Within CCSD(T)//ωB97X-D3(BJ), gaseous Ta(O)H2 (name: dihydridooxotantalum) (remark: not checked against measurements) is found to have a vertical ionization energy of 8.39 eV, an adiabatic ionization energy of 8.07 eV and a vertical electron affinity of 1.05 eV.
gaseous TaOBr2 (name: dibromooxotantalum) was studied in B2GP-PLYP-D3(BJ)//ωB97X-D3(BJ) (remark: not checked against measurements), where its vertical ionization energy equals 8.79 eV, its adiabatic ionization energy equals 8.36 eV, its vertical electron affinity equals 1.84 eV, its adiabatic electron affinity equals 1.92 eV and its anion vertical detachment energy equals 1.98 eV.
Within r2SCAN-D4//ωB97X-D3(BJ), gaseous FeH(CO) (name: carbonylhydridoiron) (remark: not checked against measurements) is found to have a vertical ionization energy of 8.85 eV, an adiabatic ionization energy of 8.33 eV, a vertical electron affinity of 0.74 eV, an adiabatic electron affinity of 0.89 eV and an anion vertical detachment energy of 0.98 eV.
Within B2GP-PLYP-D3(BJ)//ωB97X-D3(BJ), gaseous RhCl3 (name: rhodium trichloride) (remark: not checked against measurements; a ground state's spin is unsure; spin-contaminated; an electronic state is unsure) is found to have a vertical ionization energy of 10.32 eV.
Within B2GP-PLYP-D3(BJ)//ωB97X-D3(BJ), gaseous SbF4 (name: antimony tetrafluoride) (remark: not checked against measurements) is found to have a vertical ionization energy of 11.34 eV, an adiabatic ionization energy of 9.85 eV, a vertical electron affinity of 3.66 eV, an adiabatic electron affinity of 4.66 eV and an anion vertical detachment energy of 5.40 eV.
gaseous InClI2 (name: chlorodiiodoindium) was studied in CCSD(T)//ωB97X-D3(BJ) (remark: not checked against measurements), where its vertical ionization energy equals 9.85 eV, its adiabatic ionization energy equals 9.57 eV and its adiabatic electron affinity equals 2.40 eV.
Within r2SCAN-D4//ωB97X-D3(BJ), gaseous CHFBr2 (name: dibromofluoromethane) (remark: this method's mean absolute error is over its lab check's limit) is found to have a vertical ionization energy of 10.36 eV.
Within r2SCAN-D4//ωB97X-D3(BJ), gaseous InMe2(OH2) (name: aquadimethylindium) (remark: not checked against measurements) is found to have a vertical ionization energy of 6.46 eV, an adiabatic ionization energy of 5.22 eV, a vertical electron affinity of 0.46 eV, an adiabatic electron affinity (the anion is in loosely held pieces) of 1.26 eV and an anion vertical detachment energy (the anion is in loosely held pieces) of 1.75 eV.
Within r2SCAN-D4//ωB97X-D3(BJ), gaseous GeBr2I (name: dibromoiodogermyl radical) (remark: not checked against measurements) is found to have a vertical ionization energy of 8.74 eV, an adiabatic ionization energy of 8.01 eV and an adiabatic electron affinity of 3.68 eV.
gaseous Se(SiH3)Cl (name: chloro(silyl)selenium) was studied in ωB97M-V//ωB97X-D3(BJ) (remark: not checked against measurements), where its vertical ionization energy equals 9.19 eV, its adiabatic ionization energy equals 8.92 eV, its vertical electron affinity equals 0.48 eV, its adiabatic electron affinity equals 1.95 eV and its anion vertical detachment energy equals 3.49 eV.
gaseous SiFCl2 (name: dichlorofluorosilyl radical) was studied in r2SCAN-D4//ωB97X-D3(BJ) (remark: not checked against measurements), where its vertical ionization energy equals 9.57 eV, its vertical electron affinity equals 1.57 eV and its anion vertical detachment energy equals 3.40 eV.
gaseous SnMe3(acac) (name: (acetylacetonato)trimethyltin) was studied in PBE0-D3(BJ)//ωB97X-D3(BJ) (remark: not checked against measurements), where its vertical ionization energy equals 8.23 eV, its adiabatic ionization energy equals 7.33 eV, its adiabatic electron affinity equals 0.29 eV and its anion vertical detachment energy equals 0.70 eV.